crystal, space group, theory, electron effective mass [m_e]
C₆H₂Cl₃OTl, "C2/c, #15", r2SCAN+rVV10, 1.30
KAsO₂ (potassium arsenite), "Pbcm, #57", r²SCAN, 2.30